{"compound": "N dangling bond (backed by two Ga and one Al) near the interface of SiO₂ on the polar faces of Al₀.₂₅Ga₀.₇₅N", "system": "0.8 Å into the Al0.25Ga0.75N from interface 2, the N face, (000-1), of Al0.25Ga0.75N against SiO2, total charge 0, reaction: N-H + H′2 → N-H′ + HH′", "method": "HISS + transition-state theory with a kT/h prefactor", "remark": "one path at one site in one model; not checked against measurements", "log10 of the zero-point-corrected forward rate per second (at 125 °C)": -17.4, "log10 of the zero-point-corrected forward rate per second (at 400 °C)": -4.8, "log10 of the zero-point-corrected reverse rate per second (at 125 °C)": -17.4, "log10 of the zero-point-corrected reverse rate per second (at 400 °C)": -4.8}
{"compound": "amorphous Y2O3", "system": "one N2 molecule, at one cell's lowest site, centred 1.73 Å from the nearest atom of the undisturbed glass, closest contact N to O 2.33 Å", "method": "r2SCAN on r2SCAN+rVV10 geometries", "remark": "not checked against measurements; a learned potential made the glass; bonds of the glass change", "solution energy (from the free gas, negative if bound) [eV]": 1.08}
{"compound": "a-GaZnO (Ga:Zn = 1:1)", "system": "Zn atom (neighbours O at 1.90, 2.03, 2.04 and 2.05 Å; nearest metal Zn at 2.79 Å; 3.89 Å from the defect) at interstitial H (charge +1; as a hydroxyl; nearest metals Ga at 2.4 Å, Zn at 2.6 Å, Ga at 3.2 Å, Zn at 3.4 Å and Zn at 3.6 Å)", "method": "HSE06 ΔSCF on r2SCAN geometries", "remark": "not checked against measurements; a learned potential made the glass; includes a lasting rearrangement of the glass; without the cell's charged background, about 0.2 eV higher per unit of positive charge", "core-level Zn 2p binding-energy shift (relative to its element's mean in the defect-free film) [eV]": 0.00}
{"compound": "α-Al2O3", "space_group": "R-3c", "system": "Ru on Al's site, charge +1, spin 1, about C1 symmetry, nucleus: O with 3 Al at 1.89 to 2.06 Å and 1 Ru at 1.98 Å, 1.98 Å from the atom with the most spin", "method": "DD-PBE0 on HSE06 geometries", "isotropic ¹⁷O hyperfine coupling a [MHz]": -2.77, "axial ¹⁷O hyperfine coupling b (A∥ = a + 2b) [MHz]": -3.62, "quadrupole coupling eQVzz/h of ¹⁷O [MHz]": -3.21, "net spin on the atom (in its Voronoi cell) [electrons]": 0.052}
{"compound": "Cl/NbSi₂(101̄2) (adatom, Si-terminated surface, preadsorbed F at 11.7 nm⁻²)", "system": "supercell area of 1.53 nm²", "method": "optB88-vdW//rev-vdW-DF2", "remark": "the same calculation in rev-vdW-DF2 missed its lab check on clean surfaces; the surface itself rearranges; the layer rearranges into a lower form than its reference; the layer has a lower arrangement that the search missed; may include a further rebuilding of the surface", "adsorption energy (negative if bound) [eV]": -3.70}
{"compound": "indium gallium zinc oxide", "space_group": "R3m, no. 160", "system": "Gd on the Ga site (GdGa), ordered structural model, uncharged defects at 1 × 10²⁶ m⁻³, orientation-averaged", "method": "r2SCAN + T-matrix and Boltzmann transport", "remark": "this method missed its lab check; the real, disordered material conducts heat much less well", "lattice thermal conductivity at 300 K (with only the defect's mass change) [W/(m K)]": 21.8, "lattice thermal conductivity at 300 K (with only the defect's force-constant change) [W/(m K)]": 21.5}
{"compound": "hydrogen-terminated diamond(111) with one H per top C atom", "system": "Hf atom (in C6H18HfN3; bonded to 3 N, and to C of the surface) of the adsorbed product of the step C-H* + Hf(NMe2)4 → C-Hf(NMe2)3* + HNMe2, adsorbed at a surface density of 1.14 × 10¹⁴ per cm²", "method": "r2SCAN on r2SCAN+rVV10 geometries", "remark": "the product may have lower forms; less sure, as electrons probably drifted into a level that the hole pulls down", "Bader charge of Hf (with the core hole, counting its charge) [e]": 2.18, "adsorbate's gain of Bader electrons with the core hole (which overstates the charge transfer)": 0.37}
{"compound": "vacancy-compensated Sr-doped Pca2₁ HfO₂, Sr on 6.25% of cation sites and vacancies on 3.12% of O sites", "system": "ε = 0% (biaxial), (111) film, Hf₃₀Sr₂O₆₂ SQS supercell, uniform P reversal, oxygen moving across the cation planes via a Pbcm structure", "method": "r2SCAN+rVV10", "remark": "not checked against measurements", "switching barrier [meV per formula unit]": 145.3, "energy of the reversed state relative to the start, with the dopants left in place [meV per formula unit]": 0.0, "spontaneous polarization (half the charge switched along c) [μC/cm²]": 63.2, "spontaneous polarization (normal to the film) [μC/cm²]": 36.7}
{"compound": "a shorted capacitor of wurtzite Ga0.67Sc0.33N (0001) between Si-ended NiSi2(111) electrodes", "system": "8 cation planes thick, ordered alloy with zigzag chains of the rarer cation, fluorite-type NiSi2 strained to fit the film, abrupt single-domain model", "method": "HSE06 band edges on the r2SCAN+rVV10 line-up", "remark": "this method missed its lab check", "electron barrier (interface that the polarization points away from) [eV]": 2.14, "electron barrier (interface that the polarization points toward) [eV]": 2.10, "hole barrier (interface that the polarization points away from) [eV]": 2.18, "hole barrier (interface that the polarization points toward) [eV]": 2.22}
{"compound": "Cl-covered Ge(110)", "system": "neutral Pb atom on Ge's site, 1.36 nm² supercell", "method": "r2SCAN+rVV10", "remark": "this method missed its lab check; includes the strain of a crowded layer", "segregation energy from the sixth atomic layer to the top atomic layer (negative if favourable) [eV]": -0.01, "segregation energy from the sixth atomic layer to the second atomic layer (negative if favourable) [eV]": -0.14, "segregation energy from the sixth atomic layer to the third atomic layer (negative if favourable) [eV]": -0.08, "segregation energy from the sixth atomic layer to the fourth atomic layer (negative if favourable) [eV]": -0.05}
{"compound": "vacancy-compensated Sc-doped Pca2₁ HfO₂, Sc on 6.25% of cation sites and vacancies on 1.56% of O sites", "system": "Hf₃₀Sc₂O₆₃ SQS supercell, one configuration, matched to the polar phase's (001) plane at -2% biaxial strain, own lowest-energy orientation", "method": "HSE06 on r2SCAN+rVV10 geometries", "remark": "not checked against measurements", "energy relative to the polar Pca21 film [meV per formula unit]": -34.8}
{"compound": "zinc-blende boron nitride", "system": "Cr on the B site (CrB), charge -1, spin 2, about Cs symmetry, nucleus: Cr with 4 N at 1.84 to 1.87 Å, part of the defect and with the most spin", "method": "HSE", "remark": "transition-metal guests' couplings missed their lab check; the orbital term is left out, and may be large", "principal ⁵³Cr hyperfine value (smallest in size) [MHz]": 6.67, "principal ⁵³Cr hyperfine value (middle in size) [MHz]": 11.2, "principal ⁵³Cr hyperfine value (largest in size) [MHz]": 29.2, "core-polarization part of the isotropic ⁵³Cr hyperfine coupling [MHz]": 43.1}
{"compound": "N interstitial near the SiO₂/Si₃N₄ interface", "system": "1.7 Å into the amorphous SiO2 from interface 1, bonded to 3 Si at charge +1, bonded to 2 Si at charge -3, Fermi level at the VBM of amorphous Si3N4, against N2 molecules", "method": "HSE", "remark": "one site in one model; includes a wider rearrangement of the stack; the defect moves or rebonds away from this site; not converged with the cell's size; not checked against measurements", "formation energy (charge +1) [eV]": 4.17, "formation energy (charge 0) [eV]": 4.06}
{"compound": "a-InZnO (In:Zn = 2:1)", "system": "O atom (bonded to 2 In and 2 Zn; 3.85 Å from the defect) at an O vacancy with one H 3.8 Å away (charge -1; as H on metal; the missing O was bonded to 3 In and 1 Zn; the metals nearest to the vacant site are Zn at 1.8 Å, In at 1.8 Å, In at 2.2 Å, Zn at 2.9 Å and In at 3.2 Å)", "method": "r²SCAN", "remark": "such values missed their lab check; a learned potential made the glass; it may ionize in a larger cell; metals trap two of the electrons, and in HSE06 such forms are almost never as stable as charge +1", "quadrupole coupling C_Q of ¹⁷O [MHz]": 2.27, "field-gradient asymmetry η": 0.72}
{"compound": "α-In₂Se₃-type monolayer of Al₂SeTe₂ (Se-Al-Te-Al-Te from the bottom)", "system": "relative to polar (tetrahedral site at bottom), AbCaB stacking with both metal sites octahedral and the middle anion centred, polar lattice", "method": "r2SCAN+rVV10", "remark": "not checked against measurements", "energy relative to the polar form [meV per 5-atom cell]": 241.39}
{"compound": "adsorbate-free Au(111)", "system": "surface Au atom (bonded to 9 Au, and to Si of the adsorbate; 0.1 Å above the adsorbate-free surface's top heavy atom) beside the adsorbed product of the step SiH4 → SiH3* + H*, adsorbed at a surface density of 0.86 × 10¹⁴ per cm²", "method": "RPBE ΔSCF on r2SCAN+rVV10 geometries", "remark": "its lab check passed, but had no case like this; the real surface's full reconstruction is left out; the product may have lower forms", "core-level Au 4f7/2 binding energy (from the Fermi level, calibrated to one measured line) [eV]": 84.23, "core-level Au 4f7/2 binding-energy shift (relative to the substrate's own line) [eV]": 0.29}
{"compound": "Co on the Si site at the (101) twin boundary in MnP-type NiSi", "system": "Si substitutional site, 1.8 Å off the boundary plane, 1 solute/1.01 nm²", "method": "r²SCAN", "remark": "not checked against measurements", "segregation energy from a substitutional site in bulk NiSi (negative if bound) [eV]": -0.01}
{"compound": "atomic H adsorbed on Ru(101̄5) precovered with 1.2 chd per nm²", "system": "1.69 nm² cell, chd: 1,3-cyclohexadiene", "method": "rev-vdW-DF2", "remark": "this method missed its lab check on clean surfaces; the clean surface's cell may differ in width", "change in adsorption energy from the clean surface (positive if weaker) [eV]": 0.01}
{"compound": "wurtzite GaN", "space_group": "P63mc", "system": "Al on Ga's site next to F on N's site, charge +1, spin 1/2, about Cs symmetry, nucleus: Ga with 4 N at 1.94 to 1.95 Å, 3.13 Å from the atom with the most spin, mean of 2 alike", "method": "HSE", "remark": "this charge is never the stable one", "net spin on the atom (in its Voronoi cell) [electrons]": 0.008, "net s spin on the atom (in its PAW sphere) [electrons]": 0.003, "net p spin on the atom (in its PAW sphere) [electrons]": 0.003, "net d spin on the atom (in its PAW sphere) [electrons]": 0.002}
{"compound": "interstitial-type O defect near the boundary of non-crystalline HfO₂ on non-crystalline InGaZnO₄", "system": "0.7 Å into the amorphous InGaZnO4 from interface 2, bonded to 1 Hf + 1 In + 1 O at charge +1, bonded to 2 Hf + 1 In at charge -2, Fermi level at the VBM of amorphous InGaZnO4, against O2 molecules", "method": "HISS", "remark": "one site in one model; the defect moves or rebonds away from this site; not checked against measurements", "formation energy (charge -2) [eV]": 6.31}
{"compound": "a-InZnO (In:Zn = 5:1)", "system": "O atom (bonded to 2 In and 2 Zn; 2.93 Å from the defect) at an O vacancy holding two H (charge 0; as two H on metals; the missing O was bonded to 3 In; nearest metals In at 2.0 Å, In at 2.3 Å, In at 2.5 Å, Zn at 2.9 Å and In at 3.4 Å)", "method": "r²SCAN", "remark": "not checked against measurements; a learned potential made the glass; with the core hole its sign may differ", "initial-state O 1s binding-energy shift (relative to its element's mean in the defect-free film) [eV]": -0.09, "initial-state O 1s binding-energy shift (relative to the same atom without the defect) [eV]": 0.09}
{"compound": "CrF3(01-12) at its fivefold site", "system": "reaction Cr(Me2amd)* + 2 F* → Cr vacancy + CrF2(Me2amd)(g) (Me2amd = N,N'-dimethylacetamidinate) at a top Cr atom (originally bonded to 5 F), 1.27 nm² cell", "method": "RPBE//r2SCAN+rVV10", "remark": "not checked against measurements; includes a rearrangement of the surface", "desorption energy of the etch product [eV]": 3.38}
{"compound": "Ti₂CN", "space_group": "I4₁/amd, no. 141", "system": "Cd on the Ti site (CdTi), ordered alloy", "method": "PBEsol on r2SCAN geometries", "remark": "not checked against measurements", "solution energy (against bulk Cd and bulk Ti) [eV]": 6.85}
{"compound": "bixbyite scandium oxide", "system": "N on the O site (NO), spin-polarized, total moment 1 μB at charge state +4 and 2 μB at charge state +3, not the lowest-energy structure but a metastable one at charge state +4", "method": "DD-r2SCAN", "remark": "may be a broken-symmetry spin state; one charge is never the lowest (negative U); an unsure charge correction; such values missed their lab check", "vertical emission energy if radiative (electron capture at charge +4) [eV]": 4.69, "vertical photoionization energy (hole release from charge +4) [eV]": 2.02}
{"compound": "monoclinic hafnium oxide", "system": "complex of Lu on the Hf site and W on the Hf site (LuHf–WHf), charge -1, spin 1, about C1 symmetry, nucleus: Hf with 7 O at 2.05 to 2.25 Å, 3.41 Å from the atom with the most spin", "method": "HSE", "remark": "hardly checked against measurements for such a metal; the isotropic part lacks core polarization", "isotropic ¹⁷⁷Hf hyperfine coupling a [MHz]": 7.82, "axial ¹⁷⁷Hf hyperfine coupling b (A∥ = a + 2b) [MHz]": -0.24}
{"compound": "amorphous In-Zn oxide (In:Zn = 1:2)", "system": "Zn atom (neighbours O at 1.89, 1.90, 2.07 and 2.12 Å; nearest metal Zn at 2.89 Å; 2.42 Å from the defect) at interstitial H (charge +1; as a hydroxyl; nearest metals Zn at 2.4 Å, Zn at 2.5 Å, In at 2.7 Å, In at 2.7 Å and Zn at 3.0 Å)", "method": "HSE06 on r2SCAN geometries", "remark": "such values missed their lab check; a learned potential made the glass", "quadrupole coupling C_Q of ⁶⁷Zn [MHz]": -31.4, "field-gradient asymmetry η": 0.36}
{"compound": "bare Al(111)", "system": "surface Al atom (bonded to 9 Al, and to Si of the adsorbate; 0.2 Å above the adsorbate-free surface's top heavy atom) beside reacted SiHCl3 (split into Cl2HSi (on Al) and Cl (on Al)), coverage 0.91 per nm²", "method": "r2SCAN ΔSCF on r2SCAN+rVV10 geometries", "remark": "its lab check passed, but had no case like this; other products may be lower", "core-level Al 2p3/2 binding energy (from the Fermi level, calibrated to one measured line) [eV]": 72.54, "core-level Al 2p3/2 binding-energy shift (relative to the substrate's own line) [eV]": -0.11, "initial-state part of the Al 2p3/2 shift (relative to the substrate's own line) [eV]": -0.14, "final-state (screening) part of the Al 2p3/2 shift (relative to the substrate's own line) [eV]": 0.03}
{"compound": "polar orthorhombic (Pca21) HfO2 with Ba on 6.25% of the cation sites and compensating vacancies on 3.12% of the O sites", "system": "(111) film at -2% biaxial strain, one quasi-random Hf30Ba2O62 cell, single domain, axis 1 the long one and 3 along the polarization as counted from fluorite", "method": "r2SCAN+rVV10", "remark": "not checked against measurements", "elastic constant C11 [GPa]": 400, "elastic constant C22 [GPa]": 338, "elastic constant C33 [GPa]": 340, "elastic constant C23 [GPa]": 108, "elastic constant C13 [GPa]": 119, "elastic constant C12 [GPa]": 151}
{"compound": "bixbyite indium oxide", "space_group": "Ia3̄, no. 206", "system": "complex of a H interstitial defect and the O self-interstitial (Hᵢ–Oᵢ), spin-polarized, total moment 0 μB at charge state +1 and 1 μB at charge state 0, not the lowest-energy structure but a metastable one at charge state +1", "method": "r²SCAN", "remark": "one charge is never the lowest (negative U)", "mass-weighted displacement ΔQ between the charge states (+1/0) [amu^½ Å]": 6.73, "largest displacement of an atom between the charge states (+1/0) [Å]": 1.07}
{"compound": "hydroxylated monoclinic ZrO2(001), with 7.5 bridging OH per nm², after adsorbing 5.6 HF per nm²", "system": "removal of one surface atom as H2O(g), 1.07 nm² cell", "method": "RPBE//r2SCAN+rVV10", "remark": "not checked against measurements; a lower structure may exist; a rebuilt layer, which a real surface needn't reach; an upper bound", "removal energy (at the easiest site found, with any ligands taken from the surface) [eV]": 0.13}
{"compound": "CuAu-I ordered In₀.₅Ga₀.₅As", "space_group": "P4̄m2, no. 115", "system": "complex of Si on the Ga site and Zn on the Ga site (SiGa–ZnGa), ordered model with indium and gallium on alternate (001) planes (actual alloy mostly disordered), defect charge 0", "method": "r²SCAN", "Bader charge of Ga (mean over 2 atoms 4.6 Å from the defect's centre) [e]": 0.68, "Bader charge of In (mean over 2 atoms 5.5 Å from the defect's centre) [e]": 0.70, "Bader charge of Ga (one atom 6.2 Å from the defect's centre) [e]": 0.68}
{"compound": "InGaZnO4 (R3m) with B on 6.25% of the Ga sites (7.7×10²⁰ cm⁻³)", "system": "crystal with Ga and Zn in separate layers, periodic array of neutral dopants, at the undoped r2SCAN lattice, site symmetry m, no spin-orbit coupling", "method": "r²SCAN", "remark": "not checked against measurements", "shift of the conduction band edge on doping (aligned at the host's cores) [eV]": -0.018, "spectral weight kept by the conduction band edge [%]": 95, "share of the conduction band edge on B [%]": 0.5}